{"formula": "monoclinic Ta2Hf6Si2GeC", "sg": "C2, monoclinic", "xc": "DFT-r2SCAN", "mean distance from Ge to its 10 nearest neighbours [Å]": 2.660, "mean distance from C to its 10 nearest neighbours [Å]": 2.641}
{"formula": "orthorhombic In16Au2Ag3Ni3", "sg": "I222, orthorhombic", "xc": "DFT-r2SCAN", "volume [Å³ per atom]": 20.7}
{"formula": "(11-20) hexagonal RhMnAs surface", "sg": "P6_3mc, hexagonal", "case": "t_film = 4.0 Å", "xc": "DFT-PBEsol", "work function [eV]": 4.40}
{"formula": "ScCoC2", "sg": "P4/nmm", "xc": "r2SCAN+rVV10", "volume [Å³ per atom]": 9.9}
{"formula": "(110) tetragonal Ir5MoV4 surface", "sg": "P4/mmm, tetragonal", "case": "t_film = 5.8 Å", "xc": "r2SCAN+SOC", "work function [eV]": 4.85}
{"formula": "YNiF5", "sg": "C2/c", "xc": "DFT-HSE06", "remark": "not the ground state", "largest spin moment on one atom [μB]": 1.805}
{"formula": "orthorhombic Al3Ca2", "sg": "Fdd2, orthorhombic", "xc": "DFT-r2SCAN", "formation energy [eV per atom]": -0.28}
{"formula": "breyite (CaSiO3)", "case": "substitutional Na on the Ca site (site 3 of 3), 1 in every 6 substituted", "xc": "r2SCAN+D3(BJ)-ATM", "net spin moment of the cell [μB]": 1, "largest spin moment on one atom [μB]": 0.410}
{"formula": "(100) tetragonal WSc surface", "sg": "P4/nmm, tetragonal", "case": "t_film = 11.2 Å", "xc": "DFT-r2SCAN", "density of states within about 0.2 eV of the Fermi level [states/eV per atom]": 1.107}
{"formula": "triclinic NiAgSO4F", "sg": "P-1, triclinic", "case": "neutral O vacancy (site 2 of 4), 32-atom supercell, elemental reference states", "xc": "DFT-HSE06", "remark": "doubtful", "formation energy [eV]": 2.73}
{"formula": "tetragonal ordered Mg0.5Zn0.5O", "sg": "P4/nmm, tetragonal", "case": "substitutional Cu on the Zn site, 1 in every 8 substituted", "xc": "DFT-r2SCAN", "net spin moment of the cell [μB]": 1, "largest spin moment on one atom [μB]": 0.668}
{"formula": "tetragonal ordered Hf0.25Zr0.5Ti0.25O2", "sg": "P-42m, tetragonal", "xc": "DFT-r2SCAN", "lattice constant a [Å]": 5.071, "lattice constant c [Å]": 5.048}
{"formula": "(10-10) hexagonal Al6CoGe2 surface", "sg": "P-62m, hexagonal", "case": "t_film = 5.7 Å", "xc": "DFT-HSE06", "work function [eV]": 4.34}
{"formula": "Ca6Si2SO", "sg": "C2/m", "xc": "DFT-PBEsol", "remark": "doubtful: the cell and its end members may not have kept one structure", "energy of mixing from Ca3SiO and Ca3SiS in the Imma structure [meV/atom]": 33.13}
{"formula": "hexagonal SnAgSc", "sg": "P6_3mc, hexagonal", "case": "substitutional Sb on the Sn site, 1 in every 12 substituted", "xc": "DFT-HSE06", "density of states within about 0.4 eV of the Fermi level [states/eV per atom]": 0.248}
{"formula": "(110) C54-TiSi2 surface", "case": "t_film = 6.2 Å", "xc": "DFT-r2SCAN", "density of states within about 0.2 eV of the Fermi level [states/eV per atom]": 0.433}
{"formula": "RhCuAl2", "sg": "Fm-3m", "xc": "MS-B86bl", "density of states within about 0.4 eV of the Fermi level [states/eV per atom]": 0.366}
{"formula": "Ti5Cu", "sg": "Cmmm", "xc": "DFT-HSE06", "density of states within about 0.4 eV of the Fermi level [states/eV per atom]": 0.940}
{"formula": "PbZr2C MAX phase", "case": "neutral Zr-on-Pb antisite, simulation box of 32 atoms", "xc": "DFT-r2SCAN", "density of states within about 0.4 eV of the Fermi level [states/eV per atom]": 0.481}
{"formula": "Nb8Au", "sg": "I4/mmm", "case": "(100) surface, 19.3 Å film", "xc": "optB88-vdW", "remark": "doubtful: it includes the strain energy of another functional's geometry", "surface energy [J/m²]": 2.87}
{"formula": "orthorhombic Nb2ZrP", "sg": "Cmcm, orthorhombic", "xc": "DFT-r2SCAN", "density of states within about 0.4 eV of the Fermi level [states/eV per atom]": 0.476}
{"formula": "(010) orthorhombic ordered Cd0.5Hg0.5S surface", "sg": "Pmc2_1, orthorhombic", "case": "t_film = 21.5 Å", "xc": "WC", "ionization energy [eV]": 5.80}
{"formula": "monoclinic Pt5Ge", "sg": "C2/m, monoclinic", "xc": "DFT-PBEsol", "density of states within about 0.4 eV of the Fermi level [states/eV per atom]": 0.798}
{"formula": "trigonal ordered GaP0.375As0.25Sb0.375", "sg": "P3m1, trigonal", "case": "substitutional Si on the Ga site (next to 1 P and 3 Sb), 1 in every 24 substituted", "xc": "DFT-HSE06", "calculated gap between filled and empty levels [eV]": 0.000}